Calculated properties

| formula | method | result |
|---|---|---|
| a Σ9(114) grain boundary in Mo with O in hole 1 and O in hole 2 | PET-MAD (a learned potential) | segregation energy per defect -2.26 eV; boundary energy -1.59 J/m²; excess volume 0.570 Å |
| Cu Σ11(113) GB + S_Cu (loose site, 3× cell) | LDA (Quantum ESPRESSO, on a learned potential's structure, mesh ang: 38) | segregation energy per defect -0.244 eV |
| Σ3(111) grain boundary of copper with solute C in interstice 1 | PET-MAD (a learned potential) | segregation energy per defect 0.878 eV; boundary energy 2.57 J/m²; excess volume 0.975 Å |
| Σ5(210) grain boundary in iridium with phosphorus atoms occupying interstices 1 and 2 | PET-MAD (a learned potential) | segregation energy per defect -1.24 eV; excess volume 1.78 Å |
| Σ5(310) grain boundary in Co, second form, with its roomy atom taken out | PET-MAD (a learned potential) | segregation energy per defect -2.27 eV; boundary energy 1.44 J/m²; excess volume 0.217 Å |
| a (10-12) grain boundary in Ru with S in hole 1 | PET-MAD (a learned potential) | segregation energy per defect -0.597 eV; excess volume 0.847 Å |
| a Σ11(113) grain boundary in Cu with O in hole 1 and O in hole 2, in a 2-fold cell | r2SCAN (our DFT code, on a learned potential's structure, mesh ang: 32) | segregation energy per defect -0.774 eV; boundary energy -0.811 J/m² |
| Σ5(210) grain boundary in rhodium with sulfur atoms occupying interstices 1 and 2 | PET-MAD (a learned potential) | segregation energy per defect -1.54 eV; boundary energy -1.67 J/m²; excess volume 2.32 Å |
| Σ17(530) Mo grain boundary doped interstitially with C at position 1 | r2SCAN meta-GGA | segregation energy per defect -2.24 eV; boundary energy 0.827 J/m²; excess volume 0.308 Å; specific resistance 0.8069 fΩ m² |
| a Σ5(310) grain boundary in W with C in hole 1 and H in hole 2, in a 2-fold cell | PET-MAD (a learned potential) | segregation energy per defect -1.80 eV; excess volume 0.447 Å |
| (10-13) grain boundary in Ru with O at interstitial sites 1 and 2 | PET-MAD (a learned potential) | segregation energy per defect -0.536 eV; boundary energy -0.148 J/m²; excess volume 0.597 Å |
| Σ19(116) grain boundary in Cu with C in hole 1 and S in hole 2 and C for its roomy atom | PET-MAD (a learned potential) | segregation energy per defect -0.733 eV; boundary energy -0.11 J/m²; excess volume 0.936 Å |
| Σ13(134) grain boundary in Cu with a vacancy at the tight site | r2SCAN meta-GGA | segregation energy per defect -1.16 eV; boundary energy 0.966 J/m²; excess volume 0.294 Å; specific resistance 0.1323 fΩ m² |
| Σ27(115) grain boundary in Rh with P atoms at interstitial sites 1 and 2 | PET-MAD (a learned potential) | segregation energy per defect -1.61 eV; boundary energy -1.48 J/m²; excess volume 1.32 Å |
| Mo Σ5(100) twist GB (model 2, Mo vacancy at the tight site) | r2SCAN (VASP, on a learned potential's structure, coarse mesh) | segregation energy per defect -1.96 eV; boundary energy 2.90 J/m² |
| a Σ19(116) grain boundary in W with B in hole 1 | PET-MAD (a learned potential) | segregation energy per defect -3.36 eV; boundary energy 0.696 J/m²; excess volume 0.402 Å |
| Co Σ5(310) grain boundary co-doped with one B atom in void 1 and one S atom in place of Co at the roomy site | PET-OMATPES (a learned potential) | segregation energy per defect -1.50 eV; boundary energy -1.01 J/m²; excess volume 1.37 Å |
| Σ19(331) GB of Co decorated with F in interstice 1 | r2SCAN meta-GGA | segregation energy per defect -2.34 eV; boundary energy -1.45 J/m²; excess volume 0.918 Å |
| (20-21) ruthenium grain boundary containing an interstitial fluorine impurity in cavity 1 | PET-MAD (a learned potential) | segregation energy per defect -1.09 eV; boundary energy 0.0941 J/m²; excess volume 0.408 Å |
| (10-11) ruthenium grain boundary containing an interstitial carbon impurity in cavity 1 | r2SCAN meta-GGA | segregation energy per defect -0.665 eV; boundary energy -0.237 J/m²; excess volume 0.464 Å; specific resistance 0.6685 fΩ m² |
| (10-15) grain boundary in ruthenium with carbon occupying interstice 2, carbon replacing the host atom at the spacious site and sulfur replacing that at the compressed site | PET-MAD (a learned potential, grain ang: 18, relaxed ang: 12) | segregation energy per defect -0.611 eV; excess volume 0.962 Å |
| Rh Σ5(210) grain boundary co-doped with one B atom in void 1 and one P atom in place of Rh at the roomy site | r2SCAN meta-GGA | segregation energy per defect -1.27 eV; excess volume 1.41 Å; specific resistance 0.7448 fΩ m² |
| (10-11) grain boundary in Ru with C in hole 1 and O in hole 2, in a 2-fold cell | PET-MAD (a learned potential) | segregation energy per defect -0.388 eV; boundary energy -0.0729 J/m²; excess volume 0.609 Å |
| Σ13(320) grain boundary in molybdenum with carbon replacing the host atom at the expanded site and sulfur replacing that at the compressed site | PET-MAD (a learned potential) | segregation energy per defect -1.66 eV; boundary energy 0.203 J/m²; excess volume 0.770 Å |
| a (10-13) grain boundary in Ru, second form, with its roomy atom taken out and its tight atom taken out | r2SCAN meta-GGA | segregation energy per defect -0.878 eV; boundary energy 3.88 J/m²; excess volume 1.05 Å |
| doubly S-substituted Mo Σ3(110) twist grain boundary (loose and tight sites) | PET-MAD (a learned potential) | segregation energy per defect -1.33 eV; excess volume 1.08 Å |
| Ir Σ11(113) grain boundary with C at interstitial site 1 | LDA (Quantum ESPRESSO, on a learned potential's structure) | segregation energy per defect -0.331 eV |
| Σ19(331) GB of Co decorated with N in interstice 1 | r2SCAN meta-GGA | segregation energy per defect -0.808 eV; boundary energy 0.381 J/m²; excess volume 0.395 Å; specific resistance 0.9717 fΩ m² |
| a Σ5(310) grain boundary in W with C in hole 3, in a 3-fold cell | PET-MAD (a learned potential) | segregation energy per defect -2.77 eV; excess volume 0.367 Å |
| second configuration of the Ir Σ19(116) GB with a loose-site vacancy and a compressed-site vacancy | PET-MAD (a learned potential) | segregation energy per defect -1.03 eV; boundary energy 2.04 J/m²; excess volume 0.611 Å |
| Σ17(410) W grain boundary doped interstitially with N at position 1 | PET-MAD (a learned potential) | segregation energy per defect -3.37 eV; excess volume 0.372 Å |
| Σ19(331) grain boundary in Rh with substitutional F at the loose site | PET-MAD (a learned potential) | segregation energy per defect -2.09 eV; boundary energy -0.908 J/m²; excess volume 0.874 Å |